Simulation summary

At the ωB97M-V//ωB97X-D3(BJ) level, electron-impact ion-pair formation from gas-phase ZrOI giving ZrO⁺ and I⁻ (remark: not checked against measurements) shows a thermochemical threshold energy at 0 K of 7.05 eV.

According to DFT (PBEsol), As on Si's site in diamond cubic Si (Fd-3m) (charge +1) has an on-site force constant of As (in any direction) of 11.8 eV/Å².

According to transition-state theory on ωB97M-V//r2SCAN+rVV10, C6H6 adsorbed on OH-terminated amorphous HfO₂ (6.7 OH nm⁻²) (cell footprint 1.19 nm²) (remark: not checked against measurements; one patch of a glass that a learned potential made) has a Arrhenius activation energy of molecular desorption (250 °C) of 0.66 eV, a log10 of the rate constant of molecular desorption in s⁻¹ (150 °C) of 7.2, a log10 of the rate constant of molecular desorption in s⁻¹ (250 °C) of 8.8, a log10 of the rate constant of molecular desorption in s⁻¹ (350 °C) of 9.8 and a log10 of the rate constant of molecular desorption in s⁻¹ (450 °C) of 10.5.

According to ωB97M-V/C-PCM//B3LYP-D4, Si-Si bond oxidation by H₂O₂ in water (silicon cluster model Si(SiH₃)₂(OH)-SiH₃) (stepwise oxidation mechanism, 2 additional explicit waters, etchant concentration 1 mol/L) (remark: this method missed its lab check) has a Gibbs energy of the reactant complex relative to the separated reactants (25 °C) of 18.6 kJ/mol, a Gibbs energy of the intermediate relative to the separated reactants (adduct, 25 °C) of 99.7 kJ/mol, a Gibbs energy of the second transition state relative to the separated reactants (Si-O forms, Si-Si breaks, O-O breaks and H transfer, 25 °C) of 113.4 kJ/mol and a Gibbs energy of the product complex relative to the separated reactants (25 °C) of -508.1 kJ/mol.

At the PBE0-D3(BJ) level, gaseous GaH2Me shows a dipole moment of 0.70 D, a HOMO energy of -8.03 eV, a calculated HOMO-LUMO gap of 6.65 eV, a zero-point energy of 126.7 kJ/mol, a standard entropy at 298 K of 270 J/(mol K) and a harmonic wavenumber of the strongest infrared band of 1959 cm-1.

At the r2SCAN on r2SCAN+rVV10 geometries level, an O atom (in Cl2HMoO2; bonded to H and Mo; donating an H bond to O) of the adsorbed product of the step O-MoOCl3* + H2O → O-MoOCl2(OH)* + HCl (earlier: MoOCl4 binds at O-H and loses Cl as HCl) on α-cristobalite SiO2(101) with 4.9 single silanols per nm² (coverage 0.61 per nm²) (remark: the product may have lower forms) shows a Bader charge of O (ground state) of -1.07 e, a Bader charge of O (with the core hole, counting its charge) of -0.73 e and an adsorbate's gain of Bader electrons with the core hole (which overstates the charge transfer) of 0.22.

According to rev-vdW-DF2, the surface dissociation step COOH* + * → CO₂* + H* on N/Ti-terminated TiN(100) (remark: this method missed its lab check) has an activation barrier from the adsorbed reactant of 0.93 eV.

According to HSE06 hybrid DFT, an Y monovacancy (VY) in C-type yttrium sesquioxide (charge -2, spin 1/2, on the Y site with 6 O at a mean 2.28 Å, about C1 symmetry, nucleus: O with 4 Y at 2.27 to 2.37 Å, 2.76 Å from the atom with the most spin) (remark: this charge is never the stable one) has a principal ¹⁷O hyperfine value (smallest in size) of 1.27 MHz, a principal ¹⁷O hyperfine value (middle in size) of 1.32 MHz, a principal ¹⁷O hyperfine value (largest in size) of -20.8 MHz and a core-polarization part of the isotropic ¹⁷O hyperfine coupling of 6.11 MHz.

According to HSE06-D3(BJ)//r2SCAN+rVV10, the reaction SiCl2* → SiCl* + Cl* (decomposition of an adsorbed fragment; the group's Cl moves to a surface Ge atom that is bonded to its site) bridging neighbouring atoms of two dimers in one row (Ge and Ge) on otherwise clean Si(001)-2×1, with its top layer of Ge (2.36 nm² cell) (remark: r2SCAN+rVV10 missed its lab check on barriers; the reference surface relaxed to a lower form) has an activation barrier of 0.72 eV and a reverse barrier of 0.67 eV.

According to ωB97X-D3(BJ), gaseous NbCl4 (name: niobium tetrachloride) has a Hirshfeld charge on the Nb atom of 0.67 e, a Hirshfeld charge on each Cl atom of -0.17 e, a Hirshfeld spin population on the Nb atom of 0.79 and a Hirshfeld spin population on each Cl atom of 0.05.

According to ωB97X-D3(BJ), gaseous TeCl(NCO)⁺ (doublet, cation of: chloro(isocyanato)tellurium) has a Hirshfeld charge on the Te atom of 0.87 e, a Hirshfeld charge on the Cl atom of 0.07 e, a Hirshfeld charge on the isocyanato ligand of 0.06 e, a Hirshfeld spin population on the Te atom of 0.71, a Hirshfeld spin population on the Cl atom of 0.11 and a Hirshfeld spin population on the isocyanato ligand of 0.18.

At the r2SCAN+rVV10 level, the reaction 1/2 H2(g) → H(surface) on H-covered Ir(111) at a coverage of 11.8 H atoms/nm², starting from the clean surface (simulation cell with a 0.76 nm² cross-section parallel to the surface) (remark: this method missed its lab check) shows a mean reaction energy (from zero up to this coverage) of -0.52 eV and a mean reaction energy (from 7.9 per nm² up to this coverage) of -0.42 eV.

At the HSE06 on r2SCAN geometries level, an O atom (neighbours Ga at 1.87 Å (which has 4 O), Ga at 1.90 Å (4 O), Zn at 2.05 Å (4 O), Zn at 2.19 Å (4 O); H at 2.22 Å; 2.22 Å from the defect) at interstitial H (charge 0; as H on metal; nearest metals Zn at 1.8 Å, Zn at 1.8 Å, Ga at 2.4 Å, Ga at 2.7 Å and Zn at 3.0 Å) in a-In–Ga–Zn–O with cation ratio In:Ga:Zn = 1:3:6 (remark: a learned potential made the glass; the structure isn't a minimum in HSE06; this form is never the stable one in HSE06) shows a net s spin on the atom (in its PAW sphere) of 0.005 electrons and a net p spin on the atom (in its PAW sphere) of 0.067 electrons.

At the rev-vdW-DF2 level, an ordered monolayer of the phosphonic acid C18H39O3P (R-PO(OH)2 → RPO3H* + H*, R = octadecyl, H* on a surface anion) on clean (111) facet of Cu₂O (coverage 4.84 molecules nm⁻², 3 per surface cell) (remark: this kind of calculation missed its lab check; such changes were mostly too negative; a non-stoichiometric surface may be more stable; not every molecule is bonded to the surface; protons moved, so the layer isn't quite the equation's product; includes a rearrangement of the surface) shows a change in work function on coating (the step in the vacuum level, with no band bending) of -1.17 eV.

According to RPBE-D3//r2SCAN+rVV10, SiMe3(NMe2) adsorbed on fluorinated bixbyite In2O3(111), with 3.4 bridging F per nm² (molecular adsorbate, areal density 0.56 nm⁻²) (remark: not checked against measurements) has an adsorption energy (negative if bound) of -1.06 eV.

At the PBEsol (partly with r2SCAN force constants) + T-matrix and Boltzmann transport level, Pb substituting for Mg (PbMg) in magnesium monoxide (Fm3̄m) (with 1 × 10²⁰ cm⁻³ of charge-neutral defects) (remark: the same calculation in r2SCAN missed its lab check) shows a lattice thermal conductivity at 300 K (with only the defect's mass change) of 41.7 W/(m K) and a lattice thermal conductivity at 300 K (with only the defect's force-constant change) of 39.4 W/(m K).

According to binary-encounter-Bethe (BEB) theory on Hartree-Fock orbitals with an ωB97M-V threshold, gaseous WClBr2 (name: dibromochlorotungsten) (remark: not checked against measurements; Hartree-Fock's electronic state may differ from DFT's) has a total electron-impact ionization cross section at 70 eV of 15.0 Å², a total electron-impact ionization cross section at 100 eV of 14.3 Å², a total electron-impact ionization cross section at 200 eV of 11.0 Å², a total electron-impact ionization cross section at 500 eV of 6.29 Å² and a total electron-impact ionization cross section at 1000 eV of 3.77 Å².

At the a collision-limit estimate on CCSD(T)//PBE0-D3(BJ) level, the gas-phase reaction BCl3(SMe2) → BCl3 + Me2S (remark: not checked against measurements; at the collision or kT/h limit) shows a log10 of an upper bound on the high-pressure rate constant in s⁻¹ (400 °C) of 13.1.

According to r2SCAN+rVV10, the (010) surface of θ (C2/m) Al2O3 (with water at a chemical potential of -1.0 eV from a free molecule's energy at 0 K, lowest termination found) (remark: not checked against measurements) has a surface energy of 2.29 J/m² and a water coverage of 0 H2O per nm².

According to PBEsol (partly with r2SCAN force constants) + T-matrix and Boltzmann transport, substitutional Cd (CdC) in cubic diamond (carbon) (charge state +1, 3 unpaired electrons, free-carrier scattering neglected, defect concentration 1 × 10²⁰ cm⁻³) (remark: the same calculation in r2SCAN missed its lab check on dopants that give free carriers; leaves out scattering by the defect's spin or reorientation; from a small supercell, whose images affect the defect strongly) has a mean phonon-defect scattering rate from the mass change alone (4 THz) of 5.7 ns⁻¹, a mean phonon-defect scattering rate from the mass change alone (6 THz) of 98 ns⁻¹, a mean phonon-defect scattering rate from the mass change alone (8 THz) of 870 ns⁻¹, a mean phonon-defect scattering rate from the mass change alone (12 THz) of 100 ns⁻¹, a mean phonon-defect scattering rate from the mass change alone (16 THz) of 60 ns⁻¹ and a mean phonon-defect scattering rate from the mass change alone (24 THz) of 80 ns⁻¹.

At the scalar-relativistic Hartree-Fock level, a neutral Li atom interacting with a neutral Sb atom in vacuum (lowest electronic state found, relative to the separated-atom limit) (remark: not checked against measurements) shows an interaction energy (0.1 Å apart) of 10197.6 eV, an interaction energy (0.125 Å apart) of 7038.7 eV, an interaction energy (0.15 Å apart) of 5136.3 eV, an interaction energy (0.2 Å apart) of 3063.2 eV, an interaction energy (0.25 Å apart) of 1964.7 eV and an interaction energy (0.3 Å apart) of 1304.5 eV.

At the r2SCAN meta-GGA level, an O atom (bonded to 2 Ga and 1 Zn; 3.06 Å from the defect) at an O vacancy (charge 0; the missing O was bonded to 2 Ga and 2 Zn; nearest metals Ga at 1.6 Å, Ga at 1.7 Å, Zn at 2.6 Å, Zn at 2.8 Å and Zn at 3.3 Å) in amorphous Ga-Zn oxide (Ga:Zn = 1:2) (remark: such values missed their lab check; a learned potential made the glass; includes a lasting rearrangement of the glass) shows a quadrupole coupling C_Q of ¹⁷O of 5.40 MHz and a field-gradient asymmetry η of 0.39.

According to r2SCAN meta-GGA, interstitial B in Pt (Fm-3m) (most stable site, B next to 6 Pt, B taken from α-rhombohedral B) (remark: this method missed its lab check on heats of solution; run without spin, though r2SCAN would give the crystal moments) has a solution energy (without zero-point energy) of -0.34 eV.

According to RPBE//rev-vdW-DF2, atomic I adsorbed on Ni-terminated δ-Ni2Si(100) (axes b < a < c) (remark: the same calculation in rev-vdW-DF2 missed its lab check on binding energies) has a harmonic free energy of adsorption at 10 Pa (200 °C) of -1.53 eV, a harmonic free energy of adsorption at 10 Pa (300 °C) of -1.33 eV and a harmonic free energy of adsorption at 10 Pa (400 °C) of -1.12 eV.